Simulation summary

When W3As5Br in Cm (far pair) is calculated with vdW-DF3-opt1 (remark: doubtful: it includes the strain energy of another functional's geometry), the interaction energy of the pair (negative for attraction) is -0.262 eV.